{"formula": "aqueous conversion of [In(C4H5NO4)(H2O)3]⁺ (octahedral, singlet, ligand bound by 1 amine N and 2 carboxyl O) to [In(C4H5NO4)(H2O)4]⁺ (capped trigonal prismatic, singlet, ligand bound by 1 amine N and 2 carboxyl O)", "case": "balanced by liquid water; ligand, in any protonation state: L-aspartate", "xc": "LC-ωPBE-D3(BJ)/SMD//B3LYP-D4 with no outer waters", "remark": "not checked against measurements", "Gibbs energy change under standard-state conditions at 25 °C [kJ/mol]": 20.4}
{"formula": "aqueous cleavage of the Si-O bond of Si(OH)F2-OSiH3 (a cluster model of SiO2) by water (helped by NH4⁺)", "case": "3 further explicit waters, etchant at 1 mol/L, associative path", "xc": "PBE0-D3(BJ)/SMD//B3LYP-D4", "remark": "this method missed its lab check; in ωB97M-V/SMD it lies below a neighboring minimum, so is no barrier from that side", "G(TS2) − G(separated reactants) for H transfer at 25 °C [kJ/mol]": 34.8, "free energy of the third activated complex (H transfer) relative to the sum of the individual reactant free energies at 25 °C [kJ/mol]": 45.0, "ΔG(TS4) vs. separated reactants (Si–O cleavage, 25 °C) [kJ/mol]": 50.7}
{"formula": "macedonite (O3PbTi)", "case": "Sb dopant on a Pb site (SbPb)", "xc": "DFT-r2SCAN", "r_min(Sb–O), charge state q = +3 [Å]": 2.04, "off-center displacement of Sb (charge state +3) [Å]": 0.39, "r_min(Sb–O), charge state q = +1 [Å]": 2.11, "off-center displacement of Sb (charge state +1) [Å]": 0.38, "r_min(Sb–O), charge state q = 0 [Å]": 2.11, "off-center displacement of Sb (charge state 0) [Å]": 0.39}
{"formula": "second intermediate in the aqueous cleavage of the Si-O bond of Si(OH)3-OSiH3 (a cluster model of SiO2) by water", "case": "4 further explicit waters, in pure water, associative path; at this point: adduct", "xc": "B3LYP-D4/C-PCM", "Si–O distance to the leaving group [Å]": 2.006}
{"formula": "Mo(N(CH3)2)2* → Mo(N(CH3)2)* + N(CH3)2* on the Mo(321) surface", "xc": "optB88-vdW//rev-vdW-DF2", "remark": "this method puts whole depositions too far uphill", "energy of reaction with all species adsorbed separately [eV]": -0.43}
{"formula": "gaseous WCl5(OH2)", "xc": "PBE0-D3(BJ)", "shortest W-Cl distance, centre to ligand [Å]": 2.235, "maximum W-Cl distance between the central atom and its ligands [Å]": 2.320, "d(W-O), centre to ligand [Å]": 2.248, "q_IAO of the central W [e]": 1.29, "net atomic charge of the central tungsten atom by Bader partitioning [e]": 2.40}
{"formula": "a Si dangling bond (backed by three O) near the interface of SiO2 on Si0.75Ge0.25(001) strained to Si", "case": "3.6 Å into the amorphous SiO2 from interface 2, total charge 0, reaction: Si-Cl + H2O → Si-OH + HCl", "xc": "RPBE", "remark": "one path at one site in one model; not checked against measurements", "transition-state energy relative to the isolated neutral passivated site and gas-phase H2O [eV]": 1.58, "energy of the final configuration relative to an isolated uncharged passivated centre and one H2O molecule in vacuum [eV]": 0.33}
{"formula": "gaseous CoF", "case": "name: cobalt monofluoride", "xc": "CCSD(T)//ωB97X-D3(BJ)", "remark": "not checked against measurements", "vertical electron detachment energy of the anion [eV]": 1.73}
{"formula": "two-atom system of uncharged Na and Ca in free space", "case": "lowest electronic state found, relative to the separate atoms", "xc": "scalar-relativistic MP2", "remark": "not checked against measurements", "interatomic potential at 0.4 Å [eV]": 1039.1, "interatomic potential at 0.45 Å [eV]": 763.8, "interatomic potential at 0.5 Å [eV]": 559.1, "interatomic potential at 0.6 Å [eV]": 316.1, "interatomic potential at 0.7 Å [eV]": 193.6, "interatomic potential at 0.8 Å [eV]": 127.4}
{"formula": "gas-phase dissociation Si2Br6⁺ → SiBr3⁺ + SiBr3", "case": "parent molecule: hexabromodisilane", "xc": "ωB97M-V//ωB97X-D3(BJ)", "remark": "not checked against measurements", "dissociation energy (T = 0 K) [eV]": 1.34}
{"formula": "2H-MoSe2 (P63/mmc) with P on 2.08% of the Se sites (6.7×10²⁰ cm⁻³)", "case": "bulk layered crystal, periodic array of neutral dopants, at the undoped r2SCAN+rVV10 lattice, no spin-orbit coupling", "xc": "TASK on r2SCAN+rVV10 geometries", "remark": "the same calculation in HSE06 missed its lab check; the sampled k-points may miss some valleys", "optical mass m_opt with the acceptors replaced by host atoms and jellium at the same hole count [mₑ]": 0.951, "unscreened plasmon energy of the undoped host at matched hole density in a homogeneous neutralizing background [eV]": 0.988}
{"formula": "orthorhombic Ru2Si", "sg": "Pnma", "case": "freestanding 0.44 nm (100) film, 10 atomic layers, both faces Ru-terminated and cut 0.18 Å above the next Si layer, 300 K, current along [001]", "xc": "PBEsol + non-self-consistent spin-orbit coupling on rescaled r2SCAN geometries", "remark": "not checked against measurements; functionals differ widely on its moments", "ballistic conductance per unit width [G₀/nm]": 2.79, "ballistic conductance per unit area [×10¹⁵ S/m²]": 0.495, "Sharvin conductance per unit area relative to the bulk value": 0.969, "ratio of electrical conductivity to that of the bulk for a common constant relaxation time": 0.518}
{"formula": "Ta(110)-supported Ni6 cluster", "case": "lowest heaped or upright form", "xc": "r2SCAN+rVV10", "shortest intracluster Ni–Ni distance [Å]": 2.29, "nearest-neighbour distance to surface Ta [Å]": 2.39, "sum of the Bader charges of the cluster atoms [e]": -2.82, "Hirshfeld net spin population N↑ − N↓ of the cluster [μB]": 0.9, "cluster/support interaction energy with the isolated cluster kept at its adsorbed geometry (positive for attraction) [eV]": 17.02}
{"formula": "CH2C(CH)OH adsorbed on Ni(111)", "xc": "rev-vdW-DF2", "total net Bader charge summed over the adsorbate atoms [e]": -0.52, "ΔΦ_ads at an area of 0.85 nm² per adsorbate [eV]": -0.62, "top harmonic vibrational frequency of the adsorbed species [cm⁻¹]": 3599}
{"formula": "Ru(0001) (clean surface)", "case": "C atom (bonded to 3 H and Si; one of 3 alike) of intact adsorbed SiMe3(OH), coverage 0.99 per nm²", "xc": "r2SCAN ΔSCF on r2SCAN+rVV10 geometries", "remark": "its lab check passed, but had no case like this", "C 1s core-electron binding energy (CEBE) from EF on a scale anchored to one measured line [eV]": 284.01}
{"formula": "low-density amorphous InGaZnO4 (4.75 g/cm³) with one O atom replaced by N", "case": "at an O site originally bonded to In at 2.11 Å, In at 2.14 Å, In at 2.26 Å, Fermi level at the conduction band minimum, against ½N2 and ½O2", "xc": "DFT-r2SCAN", "remark": "a learned potential made the glass; not checked against measurements, and a related check on crystals missed; a single hole may be bound too weakly; one site in one model", "defect formation energy, q = 0 [eV]": 4.44}